| Compound | Space group | Case | Functional | Result |
|---|---|---|---|---|
| murdochite-type Ni6MnO8 | Fm-3m, no. 225 | double counting: following, bands: r2scan, kelvin: 600 | r²SCAN+DMFT at 600 K with no U on the anions | DMFT magnetic-ion character of the band-edge states (lesser of the two edge values, 0 if there is no gap or a broad band defines it) 2 % |
| K2Ca4Si8O21 | P-1 | - | DFT (r2SCAN) | modulus of rigidity (G) 41 GPa; Young's modulus 104 GPa |
| zirconium niobium telluride Zr4NbTe4 | I4/m, no. 87 | - | r²SCAN+rVV10 | density ρ 7.29 g/cm3; formation energy ΔEcp relative to the most competing phases 12 meV/atom; cohesion energy 5.47 eV atom⁻¹; DOS(EF) 0.45 per eV per atom |
| Ag2HgSiTe2S2 | C2, no. 5 | - | DFT (r2SCAN) | formation enthalpy -0.27 eV atom⁻¹ |